Computed values

| crystal | symmetry | system | method | result |
|---|---|---|---|---|
| AgBi<sub>2</sub>Y (101) | No. 129 | terminated by Bi over AgBi | r2SCAN+rVV10 | surface relaxation Δz of the outer Bi atoms (relative to the slab center, outward positive) -0.04 Å |
| AsCaNi (0001) | No. 187 | terminated by half a plane of Ca over NiAs | DFT-r2SCAN | surface relaxation Δz of the outer Ca atoms (relative to the slab center, outward positive) -0.42 Å |
| BaFe<sub>4</sub>O<sub>7</sub> (10-11) | No. 176 | terminated by O over O and Fe | r2SCAN+U | surface relaxation Δz of the outer O atoms (relative to the slab center, outward positive) -0.03 Å |
| Ba<sub>2</sub>S<sub>4</sub>V (10-1) | No. 11 | terminated by Ba over S | r2SCAN+rVV10 | surface relaxation Δz of the outer Ba atoms (relative to the slab center, outward positive) -0.12 Å |
| CaCuSb (10-10) | No. 194 | terminated by Cu (out of CuSb) over Sb (out of CuSb) and 2 Ca | DFT-r2SCAN | surface relaxation Δz of the outer Cu atoms (relative to the slab center, outward positive) -0.37 Å |
| O<sub>6</sub>Ta<sub>2</sub>Ti (010) | No. 2 | terminated by Ta over Ti<sub>2</sub>O<sub>6</sub> | DFT-r2SCAN | surface relaxation Δz of the outer Ta atoms (relative to the slab center, outward positive) -0.41 Å |
| Ba2MnO3 | C2/c | (010) surface, ending in 2 Ba over 2 O | r2SCAN+U | surface relaxation Δz of the outer Ba atoms (relative to the slab center, outward positive) -0.10 Å |
| β-Ca<sub>2</sub>O<sub>4</sub>Si (010) | - | terminated by half a plane of Ca<sub>2</sub>O<sub>2</sub> over CaO<sub>2</sub>, Si, 2 O, Si, CaO<sub>2</sub> and Ca<sub>2</sub>O<sub>2</sub> | DFT-r2SCAN | surface relaxation Δz of the outer Ca atoms (relative to the slab center, outward positive) -0.22 Å; surface relaxation Δz of the outer O atoms (relative to the slab center, outward positive) -0.11 Å |
| RuSi | C2/m | (001) surface, ending in Si over Ru | DFT-r2SCAN | surface relaxation Δz of the outer Si atoms (relative to the slab center, outward positive) -0.12 Å |
| Ge<sub>3</sub>V<sub>5</sub> (10-11) | No. 193 | terminated by half a plane of V over Ge, V, VGe, V, Ge, 2 V and Ge | DFT-r2SCAN | surface relaxation Δz of the outer V atoms (relative to the slab center, outward positive) -0.92 Å |
| BaF<sub>2</sub>O<sub>7</sub>Si<sub>2</sub>Y<sub>2</sub> (001) | No. 2 | terminated by Y over F | DFT-r2SCAN | surface relaxation Δz of the outer Y atoms (relative to the slab center, outward positive) -0.22 Å |
| Fe<sub>2</sub>Si<sub>2</sub>Y (101) | No. 139 | terminated by half a plane of Y over Fe | DFT-r2SCAN | surface relaxation Δz of the outer Y atoms (relative to the slab center, outward positive) -0.26 Å |
| CoGa<sub>5</sub>U (001) | No. 123 | terminated by half a plane of Co over 2 Ga | DFT-r2SCAN | surface relaxation Δz of the outer Co atoms (relative to the slab center, outward positive) -0.90 Å |
| S<sub>3</sub>Sb<sub>2</sub> (011) | No. 11 | terminated by S over S and S | r2SCAN+rVV10 | surface relaxation Δz of the outer S atoms (relative to the slab center, outward positive) 0.08 Å |
| body-centered cubic Mg (211) | - | terminated by half a plane of Mg over Mg | DFT-r2SCAN | surface relaxation Δz of the outer Mg atoms (relative to the slab center, outward positive) -0.06 Å |
| MgH2Se2O8 | P21/c | (001) surface, ending in O over H, O (out of SeO), Se (out of SeO), O and O | DFT-r2SCAN | surface relaxation Δz of the outer O atoms (relative to the slab center, outward positive) -0.14 Å |
| BaMgNa<sub>2</sub>O<sub>8</sub>P<sub>2</sub> (10-10) | No. 147 | terminated by O over NaPO | DFT-r2SCAN | surface relaxation Δz of the outer O atoms (relative to the slab center, outward positive) -0.33 Å |
| Bi<sub>5</sub>Nb<sub>3</sub>O<sub>15</sub> (010) | No. 30 | terminated by O over half a plane of O and O | r2SCAN+rVV10 | surface relaxation Δz of the outer O atoms (relative to the slab center, outward positive) -0.26 Å |
| C<sub>3</sub>H<sub>6</sub>MnN<sub>4</sub>O<sub>4</sub> (010) | No. 29 | terminated by N over N and N | r2SCAN+rVV10 | surface relaxation Δz of the outer N atoms (relative to the slab center, outward positive) -0.95 Å |
| P<sub>2</sub>Pt<sub>5</sub> (001) | No. 15 | terminated by Pt over Pt and P | DFT-r2SCAN | surface relaxation Δz of the outer Pt atoms (relative to the slab center, outward positive) -0.25 Å |
| Sn<sub>2</sub>Te<sub>3</sub> (102) | No. 62 | terminated by Sn over Te | r2SCAN+rVV10 | surface relaxation Δz of the outer Sn atoms (relative to the slab center, outward positive) -0.40 Å |
| AsCuGeZr (112) | No. 129 | terminated by As over Zr | DFT-r2SCAN | surface relaxation Δz of the outer As atoms (relative to the slab center, outward positive) 0.08 Å |
| PPt<sub>5</sub>Sn (100) | No. 123 | terminated by half a plane of Pt<sub>2</sub>Sn over Pt<sub>3</sub>P | DFT-r2SCAN | surface relaxation Δz of the outer Pt atoms (relative to the slab center, outward positive) -0.26 Å; surface relaxation Δz of the outer Sn atoms (relative to the slab center, outward positive) -0.20 Å |
| AlGeTe<sub>3</sub> (10-11) | No. 162 | terminated by Te over Ge | r2SCAN+rVV10 | surface relaxation Δz of the outer Te atoms (relative to the slab center, outward positive) 0.08 Å |
| KPb2Br5 | I4/mcm | (101) surface, ending in half a plane of Br over Br and Pb | r2SCAN+rVV10 | surface relaxation Δz of the outer Br atoms (relative to the slab center, outward positive) 0.06 Å |
| Ca<sub>2</sub>GePt<sub>2</sub> (11-1) | No. 15 | terminated by CaGe over Pt | DFT-r2SCAN | surface relaxation Δz of the outer Ca atoms (relative to the slab center, outward positive) -0.06 Å; surface relaxation Δz of the outer Ge atoms (relative to the slab center, outward positive) -0.08 Å |
| Be2C | Fm-3m | (110) surface, ending in Be2C over Be2C | DFT-r2SCAN | surface relaxation Δz of the outer Be atoms (relative to the slab center, outward positive) -0.06 Å; surface relaxation Δz of the outer C atoms (relative to the slab center, outward positive) -0.06 Å |
| N<sub>12</sub>OP<sub>6</sub>Zn<sub>4</sub> (110) | No. 217 | terminated by half a plane of P over 2 N, Zn and P<sub>2</sub>N<sub>3</sub> | DFT-r2SCAN | surface relaxation Δz of the outer P atoms (relative to the slab center, outward positive) 0.12 Å |
| Cl<sub>5</sub>K<sub>2</sub>MoO (100) | No. 62 | terminated by half a plane of O<sub>2</sub>Cl<sub>2</sub> over Mo, 2 Cl, 2 K, Cl, 2 Cl, Cl, 2 K, 2 Cl, Mo and O<sub>2</sub>Cl<sub>2</sub> | r2SCAN+rVV10 | surface relaxation Δz of the outer Cl atoms (relative to the slab center, outward positive) -0.07 Å; surface relaxation Δz of the outer O atoms (relative to the slab center, outward positive) 0.04 Å |
| Ag5BiO4 | P21/c | (001) surface, ending in Ag over O | DFT-r2SCAN | surface relaxation Δz of the outer Ag atoms (relative to the slab center, outward positive) -0.63 Å |
| γ-Ca<sub>2</sub>GeO<sub>4</sub> (010) | - | terminated by half a plane of Ca over O | DFT-r2SCAN | surface relaxation Δz of the outer Ca atoms (relative to the slab center, outward positive) -0.29 Å |
| Cu<sub>4</sub>S<sub>3</sub>Tl (001) | No. 123 | terminated by half a plane of Tl over S | DFT-r2SCAN | surface relaxation Δz of the outer Tl atoms (relative to the slab center, outward positive) -0.45 Å |